Computed values

InGaZnO$_4$ quenched into the amorphous state at 3 K ps⁻¹, O atom (neighbours Ga at 1.80 Å (which has 2 O), Ga at 1.87 Å (4 O), In at 2.24 Å (6 O); 2.74 Å from the defect) at an O vacancy holding one H (charge 0; as H on metal; the missing O was bonded to 2 In and 1 Ga; nearest metals Ga at 1.7 Å, In at 2.0 Å, In at 2.4 Å, Ga at 3.3 Å and Zn at 3.4 Å)
functional: HSE06 on r2SCAN geometries
remark: a learned potential made the glass; it may ionize in a larger cell; this form is never the stable one in HSE06
local s spin magnetization inside the PAW sphere: 0.002 electrons
α minus β p-electron population in the atom's PAW sphere: 0.054 electrons

In diffusion along the Σ3 (112)[1-10] symmetric tilt grain boundary in bcc Mo
functional: DFT (r2SCAN)
remark: this method missed its lab check
E$_{seg}$ relative to the most stable bulk Mo site (negative = bound): -0.23 eV

amorphous In-Zn oxide (In:Zn = 1:3), Zn atom (bonded to 4 O; 3.19 Å from the defect) at an O vacancy holding one H (charge -1; as H on metal; the missing O was bonded to 1 In and 3 Zn; nearest metals Zn at 1.3 Å, In at 2.0 Å, Zn at 2.1 Å, Zn at 2.3 Å and Zn at 3.1 Å)
functional: DFT (r2SCAN)
remark: such values missed their lab check; a learned potential made the glass; it may ionize in a larger cell; metals trap two of the electrons, and in HSE06 such forms are almost never as stable as charge +1
⁶⁷Zn C_Q: 27.2 MHz
asymmetry parameter of the nuclear quadrupole interaction: 0.24

bare AlN(10-10), N atom (in C2H8NSi; bonded to 2 C and Si, and to Al of the surface) of reacted SiH3(NMe2) (split into C2H8NSi (on Al and N) and H (on Al)), coverage 1.08 per nm²
functional: r2SCAN ΔSCF on r2SCAN+rVV10 geometries
remark: not checked against measurements; other products may be lower
core-level N 1s binding-energy shift (relative to N bonded to 2 C and Si in gaseous SiH3(NMe2)): 0.49 eV
initial-state part of the N 1s shift (relative to N bonded to 2 C and Si in gaseous SiH3(NMe2)): 1.99 eV
final-state (screening) part of the N 1s shift (relative to N bonded to 2 C and Si in gaseous SiH3(NMe2)): -1.50 eV

the reaction TaCp(NH)* → TaCpN* + H* on N-terminated ε-TaN(10-11)
functional: RPBE//rev-vdW-DF2
remark: this method puts whole depositions too far uphill
ΔE$_{rxn}$ (species adsorbed separately): -0.65 eV

non-crystalline SiC hydrogenated to 42 at.% H (cell formula Si$_{40}$C$_{44}$H$_{60}$), reaction Si-Si + H2S → Si-SH + H-Si of one molecule with one Si-Si bond, at one 2.39 Å bond picked for a low product, with the attacked Si bonded to 2 C and 2 Si, and the leaving Si to 1 H, 2 C and 1 Si at angles of 98°, 116° and 116° to the bond
functional: r2SCAN+rVV10
remark: the glass is a bond-switching model; other bonds change too
zero-point correction to E$_{TS}$, with the free gas and the empty glass as reference: -0.02 eV

the product complex of the gas-phase ligand exchange HfI4 + GeH4 → HfHI3 + GeH3I, singlet
functional: ωB97X-D3(BJ)
separation of the germanium and iodine atoms between which the reaction forms a bond: 2.53 angstrom
MBO of the Ge–I bond that forms in the reaction: 0.91

Zn_Si near the a-SiO$_2$/a-InGaZnO$_4$ interface, 2.1 Å into the amorphous SiO2 from interface 2, at a site bonded to 4 O
functional: hybrid DFT (HSE06)
remark: one site in one model; one charge is only metastable; includes a wider rearrangement of the stack; involves a charge at which the stack's own anions bond to each other; not converged with the cell's size; this method missed its lab check; includes rebonding
ΔQ = (Σ m$_i$ ΔR_i²)^½ between charge states +1 and 0: 34.3 amu^½ Å

AuAl$_2$ (Fm$\bar{3}$m), Sc dissolved, rich limits set by the pure elements or spontaneous vacancies, ignoring other compounds
functional: optB86b-vdW on r2SCAN geometries
remark: the same calculation in r2SCAN missed its lab check
Au-rich equilibrium activation enthalpy of diffusion via V_Al, with its most stable site as the zero of energy: 1.89 eV
equilibrium E$_a$ for Al-vacancy-assisted diffusion from the ground-state site, Al-rich: 2.55 eV

amorphous InZnO_x (In/Zn = 2/1), In atom (bonded to 6 O at 2.10 to 2.30 Å) (the lower in coupling of 2 such), defect-free, quenched sample 3
functional: HSE06 on r2SCAN geometries
remark: such values missed their lab check, which had only other elements; a learned potential made the glass
C_Q (e²qQ/h) of ¹¹⁵In: 144 MHz

IrO$_2$(110)-supported W_3 cluster (bare support), unreacted with the surface
functional: RPBE
remark: the same calculation in r2SCAN+rVV10 missed its lab check; may include a change of the surface itself; rests on an intact structure that is metastable against reacting with the surface; the thin slab distorts
ΔE(upright or heaped − flat-lying): 0.50 eV

amorphous InGaO_x (In/Ga = 2/1), O atom (of a hydroxyl; neighbours Ga at 2.02 Å (which has 5 O), In at 2.14 Å (4 O), In at 2.48 Å (6 O); H at 0.977 Å; 0.98 Å from the defect) at interstitial H (charge -1; as a hydroxyl; nearest metals Ga at 2.5 Å, In at 2.5 Å, In at 2.9 Å, In at 2.9 Å and Ga at 2.9 Å)
functional: r2SCAN ΔSCF
remark: a learned potential made the glass; metals trap two of the electrons, and in HSE06 such forms are almost never as stable as charge +1; includes a lasting rearrangement of the glass; without the cell's charged background, about 0.2 eV higher per unit of positive charge
ΔBE(O 1s) relative to the O mean in the defect-free film: 1.65 eV

dissociation of adsorbed WO$_2$F$_2$ into adsorbed WO$_2$F and F on O-covered, Si-terminated tetragonal WSi$_2$(112) (4.8 O nm⁻²), 1.24 nm² cell
functional: optB88-vdW//rev-vdW-DF2
remark: the same calculation in rev-vdW-DF2 missed its lab check on clean surfaces' barriers; the barrier may be too high, as the path starts above the reactants' lowest state; the saddle has no imaginary mode on a rigid slab; the surface itself rearranges
transition-state energy relative to that on the clean surface, both referenced to the gas phase: -0.31 eV

CuAu-I GaAlAs$_2$, gallium-site niobium (Nb$_\text{Ga}$), an ordered alloy
functional: hybrid DFT (HSE06)
FWHM at 300 K of the luminescence from electron capture by a centre of charge +1: 0.22 eV

the gas-phase dissociation MoCl(NCMe)2⁻ → MoCl(NCMe)⁻ (rearranged) + MeCN, NCMe: acetonitrile
functional: ωB97M-V//ωB97X-D3(BJ)
remark: not checked against measurements; the ion may have a lower form
D(0 K): 1.67 eV

bare Co(0001), adsorbed product of the step BH3 → BH2* + H*, coverage 1.19 per nm²
functional: r2SCAN on r2SCAN+rVV10 geometries
remark: the product may have lower forms
post-adsorption work function φ: 4.97 eV

α-cristobalite SiO2(101) with 4.9 single silanols per nm², reaction O-H* + VCl4 → O-VCl3* + HCl (first ligand exchange), 1.63 nm² cell
functional: HSE06-D3(BJ)//r2SCAN+rVV10
remark: not checked against measurements
adsorption energy of the reactant before it reacts (negative values mean binding): -0.72 eV
reaction energy ΔE, separated reactants → separated products: -0.17 eV
reaction energy at the most stable site found, from separated reactants to separated products: -0.33 eV
reaction energy excluding product desorption (separated reactants to adsorbed products): -0.48 eV
energy required to desorb the gaseous product: 0.31 eV

Pb2ZrTiO6 (R3m), interstitial Ta
functional: DD-RSH-CAM
remark: the guest may have taken a host atom's site; this charge state isn't settled
distance between Ta and its nearest neighbor O in the +1 charge state: 1.89 angstrom

La interstitial in a-MgAl$_2$O$_4$, Fermi level at mid-gap
functional: DD-PBE0 on r2SCAN geometries
remark: not checked against measurements; a learned potential made the glass
minimum-energy charge state q: 3 e

an O vacancy near the interface of amorphous SiO2 on β-Ga2O3(-201), 2.9 Å into the β-Ga2O3 from interface 1, total charge 0, reaction: the O vacancy + H2 → 2 H on its cations
functional: HSE06 + transition-state theory with a kT/h prefactor
remark: one path at one site in one model; not checked against measurements
common logarithm of the forward rate coefficient in s⁻¹, with zero-point correction, at 125 °C: 7.6
common logarithm of the forward rate coefficient in s⁻¹, with zero-point correction, at 400 °C: 10.0
base-10 logarithm of the reverse rate constant (s⁻¹) including zero-point energy at 125 °C: -5.4
base-10 logarithm of the reverse rate constant (s⁻¹) including zero-point energy at 400 °C: 2.3

near-interface H interstitial in GeO$_2$/Ge(111), 2.2 Å into the amorphous GeO2 from interface 1, bonded to 1 O at charge +1, bonded to 1 O at charge -1, Fermi level at the VBM of Ge, against H2 molecules
functional: DFT (r2SCAN)
remark: one site in one model; includes a wider rearrangement of the stack; the H stays a proton, with its electrons on the stack's own atoms; not checked against measurements
formation energy, charge state -1: 0.73 eV

the gas-phase dissociative ionization e⁻ + P(NEtMe)2(OH) → P(NEtMe)(OH)⁺ + NEtMe + 2 e⁻
functional: r2SCAN-D4//ωB97X-D3(BJ)
remark: not checked against measurements
E$_{th}$ (thermochemical, 0 K): 8.62 eV

m-HfO$_2$, magnesium–copper defect pair (Mg$_\text{Hf}$–Cu$_\text{i}$), charge +2, spin 1/2, about C1 symmetry, nucleus: O with 3 Hf at 2.05 to 2.14 Å, 2.64 Å from the atom with the most spin
functional: hybrid DFT (HSE06)
¹⁷O A-tensor eigenvalue of smallest magnitude: 2.00 MHz
¹⁷O principal hyperfine coupling constant (middle by magnitude): 2.42 MHz
principal component of A(¹⁷O) with the largest absolute value: -38.7 MHz
core-polarisation term of the isotropic ¹⁷O HFCC: 11.5 MHz

the second transition state in the aqueous cleavage of the Si-O bond of Si(OH)2-O in the ring Si(OH)2O(SiH2O)2 (a cluster model of strained SiO2) by HF2⁻ with NH4⁺, 3 further explicit waters, etchant at 1 mol/L, its parts already together, associative path; at this point: Si-O breaks and 2 H transfers
functional: B3LYP-D4/C-PCM
Si–O distance to the leaving group: 2.240 angstrom
imaginary frequency magnitude: 230 cm^-1